DFT results

Within r²SCAN, C3 Ge3 Nb2 V4 (space group C2/c) is found to have a Nb 4d PDOS at E_F (states/eV/Nb atom) of 0.52, a V 3d PDOS at E_F (states/eV/V atom) of 1.01, a Ge 4s PDOS at E_F (states/eV/Ge atom) of 0.036, a Ge 4p PDOS at E_F (states/eV/Ge atom) of 0.21 and a C 2p PDOS at E_F (states/eV/C atom) of 0.073.
Within r2SCAN+U, Sr2Co3O8 (space group P-1) is found to have a ∂E_g/∂p of -3.5 meV/GPa, a computed slope of E_g versus the natural logarithm of volume of 0.46 eV, a computed direct-gap volume deformation potential a_V of 0.11 eV, a d ln M/d ln V of 0.87 and a bulk modulus of elasticity of 131 GPa.
Ba2 Co1 N2 (space group C2/m) was studied in r2SCAN shifted to the HSE06 gap, where its refractive index n (λ → ∞) equals 2.97, its high-frequency dielectric constant equals 8.85, its index of refraction at 589 nm equals 2.76, its long-wavelength birefringence equals 0.704, its Δn(589 nm) equals 0.776 and its direct-transition absorption onset at α = 1 × 10⁴ cm⁻¹ equals 1.52 eV.
Within r²SCAN, Na3LiTi2Si4O14·2H2O (space group C2/c) is found to have a per-atom electron population of the occupied Ti(3d) states of 1.9, an occupied Ti 3d band center relative to the valence band maximum of -2.82 eV, a per-atom electron population of the occupied H(1s) states of 0.4, an occupied H 1s band center relative to the valence band maximum of -6.09 eV, a per-atom electron population of the occupied Si(3p) states of 0.9 and an occupied Si 3p band center relative to the valence band maximum of -4.15 eV.